Computed values

[DFT-r2SCAN] monoclinic Cd2La2CuAgP4 (Cm, no. 8), keeping the Mg2La2CuAgP4 lattice: mean distance to the nearest neighbour = 2.601 Å, mean distance from the Cd site to its 4 nearest neighbours = 2.605 Å
[DFT-r2SCAN] Sr2AuO2Cl (R-3m), on the lattice of Sr2AuO2Br: mean distance to the nearest neighbour = 2.358 Å, mean distance from the Cl site to its 18 nearest neighbours = 3.660 Å